Calculations on BiSb3Te6 (space group R3m) with HSE06 with spin-orbit coupling yield an excess of the least direct gap over the band gap by HSE06 with spin-orbit coupling of 0.03 eV and a narrowing of HSE06's band gap by spin-orbit coupling of 0.41 eV.

Calculations on Na2Pb3S4 (space group No. 166) with HSE06 with spin-orbit coupling yield an excess of the least direct gap over the band gap by HSE06 with spin-orbit coupling of 0.00 eV.

With HSE06 with spin-orbit coupling, we obtain for Cu2CdSnSeS3 (space group No. 8) an excess of the least direct gap over the band gap by HSE06 with spin-orbit coupling of 0.00 eV and a narrowing of HSE06's band gap by spin-orbit coupling of 0.02 eV.

With HSE06 with spin-orbit coupling, we obtain for Tl2AgNbS4 (space group Fddd) an excess of the least direct gap over the band gap by HSE06 with spin-orbit coupling of 0.05 eV and a narrowing of HSE06's band gap by spin-orbit coupling of 0.10 eV.